r2SCAN molecular dynamics run on initially bare α-quartz SiO2(0001), closed by siloxane bridges, then modified (added HF: 0.7 per nm²), recoil ejection of SiF from the surface, kick along the outward normal to the group SiF as a whole, which has 3 Si-O bonds to the surface and whose Si lies 1.52 Å below the highest atom, 1.44 nm² cell at 0 K (remark: not checked against measurements; the threshold for a recoil of one of its atoms alone could be quite different) finished: recoil ejection threshold = 22.9 eV, recoil-threshold to frozen-atom-removal energy ratio = 1.43
r2SCAN molecular dynamics run on copper (111) (clean starting surface, added fluorine coverage 9.1 nm⁻²), recoil ejection of Cu from the surface, Cu kicked along the outward surface normal, bonded to the surface by 9 Cu-Cu and 2 Cu-F bonds, 1.33 Å beneath the topmost atom, 0.66 nm² supercell, T = 0 K (remark: this method missed its lab check on differences between elements' cohesive energies; may be off, as the trajectory didn't conserve energy well; it probably has to squeeze past another atom) finished: recoil ejection threshold = 5.82 eV, recoil-threshold to frozen-atom-removal energy ratio = 1.26
r2SCAN molecular dynamics run on reconstructed clean monoclinic HfO₂(001) after replacing O with S at a density of 0.9 per nm², recoil ejection of S from the surface, 1.06 nm² slab at 0 K, outermost S launched along the outward normal, 3 bonds to substrate Hf (remark: not checked against measurements) finished: recoil ejection threshold = 8.30 eV, recoil-threshold to frozen-atom-removal energy ratio = 1.07
r2SCAN molecular dynamics run on reconstructed OH-terminated amorphous InGaZnO₄ surface after OH-to-Br exchange at 5.2 nm⁻², recoil ejection of GaBr from the surface, kick along the outward normal to the group GaBr as a whole with ligands that it shared with its neighbours, which has 4 Ga-O and 1 Br-In bonds to the surface and whose Ga lies 2.33 Å below the highest atom, 1.16 nm² cell at 0 K (remark: not checked against measurements; may be off, as the trajectory didn't conserve energy well; it probably has to squeeze past another atom; a learned potential made the glass; the threshold for a recoil of one of its atoms alone could be quite different) finished: recoil energy threshold for removal of Ga as GaBrO = 16.5 eV
r2SCAN molecular dynamics run on Ge(100)-(2×1) with 0.5 ML OH and 0.5 ML H, one of each on every dimer, OH on the same side of every dimer in the row, recoil ejection of GeH from the surface, GeH with 3 Ge-Ge bonds to the surface given a translational kick straight out along the normal, its Ge starting 2.12 Å under the highest atom, in a 1.28 nm² cell at 0 K (remark: this method missed its lab check on differences between elements' cohesive energies; a weaker kick sends it skimming sideways, and might free it in the end) finished: recoil ejection threshold = 8.01 eV, recoil-threshold to frozen-atom-removal energy ratio = 1.42
r2SCAN molecular dynamics run on Si(110), with one H on each top Si atom, then modified (added HCl: 4.8 per nm²), recoil ejection of Cl from the surface, kick along the outward normal to the Cl atom, which has 1 Cl-Si bond to the surface and is outermost, 1.25 nm² cell at 0 K (remark: this method missed its lab check on differences between elements' cohesive energies) finished: recoil energy threshold for removal of Cl as Cl(SiH₂) = 4.64 eV
r2SCAN molecular dynamics run on adsorbate-free ZnO(10-10) (wurtzite), recoil ejection of Zn from the surface, kicked atom Zn (3 Zn-O bonds to the surface, height 0.34 Å below the highest atom), launched at 25° to the outward surface normal, azimuth random among open directions, cell area 1.34 nm², 0 K (remark: not checked against measurements) finished: recoil ejection threshold = 9.42 eV, recoil-threshold to frozen-atom-removal energy ratio = 1.46